Simulation summary

At the DFT (r2SCAN) level, intermetallic CaCu5 in R32 shows a calcium 3d density of states at the Fermi energy per eV per calcium atom of 0.44 and a copper 3d density of states at the Fermi energy per eV per copper atom of 0.069.
At the DFT (r2SCAN) level, ScZrGe in I4/mmm shows a scandium 3d density of states at the Fermi energy per eV per scandium atom of 1.25, a zirconium 4d density of states at the Fermi energy per eV per zirconium atom of 1.10, a germanium 4s density of states at the Fermi energy per eV per germanium atom of 0.008 and a germanium 4p density of states at the Fermi energy per eV per germanium atom of 0.16.